Computed values

We ran DFT (PBEsol) on a neutral W monovacancy (next to 5 S and 1 Se) in a sheet of W3S5Se (27-atom simulation cell, with respect to the elemental phases) and found that its energy of formation is 6.77 eV.

When a neutral P monovacancy (site 2 of 3) in AlGa5P3As3 in P1 (36-atom simulation cell, with respect to the elemental phases) is calculated with DFT (PBEsol), the energy of formation is 3.29 eV.

We ran PET-OMat-S (machine-learned potential) on a neutral Si monovacancy in FeLaSi in P4/nmm (24-atom simulation cell, with respect to the elemental phases) and found that its energy of formation is 3.71 eV.

When a neutral Ga-on-Al antisite (site 3 of 5) in Al5GaSb6 in Pm (24-atom simulation cell, with respect to the elemental phases) is calculated with revTPSS (remark: doubtful: it includes the strain energy of another functional's geometry), the energy of formation is 0.00 eV.

When a neutral Hg monovacancy in HgZnSTe in P3m1 (36-atom simulation cell, with respect to the elemental phases) is calculated with DFT (PBE), the energy of formation is 1.83 eV.

When a neutral H interstitial in SnGeO4 in Cmmm (24-atom cell, from the pure elements) is calculated with DFT (PBE), the energy of formation is 0.54 eV.

We ran DFT (PBEsol) on a neutral O self-interstitial in SrSiO3 in Pm-3m (40-atom simulation cell, with respect to the elemental phases) and found that its energy of formation is 3.03 eV.

When a neutral Au monovacancy in auricupride (AuCu3) (Cu-rich environment, 32 atoms per supercell) is calculated with r2SCAN meta-GGA, the energy of formation is 1.39 eV.

When a neutral Se-on-Te antisite in Zn2SeTe in P-4m2 (32-atom simulation cell, with respect to the elemental phases) is calculated with PET-OMat-S (machine-learned potential), the energy of formation is -0.48 eV.

When a neutral C vacancy (site 1 of 2) in Zr5Al2C3 in C2/m (30-atom cell, from the pure elements) is calculated with DFT (PBE) (remark: doubtful: it includes the strain energy of another functional's geometry), the energy of formation is 2.61 eV.

When a neutral Ru monovacancy in B2 RuZr (Zr-rich environment, 32 atoms per supercell) is calculated with optB86b-vdW (remark: doubtful: it includes the strain energy of another functional's geometry), the energy of formation is 0.81 eV.

We ran DFT (PBE) on a neutral O monovacancy (next to 1 Pt and 2 Ru) in PtRuO4 in Cmmm (24-atom simulation cell, with respect to the elemental phases) (remark: doubtful: it includes the strain energy of another functional's geometry) and found that its energy of formation is 2.32 eV.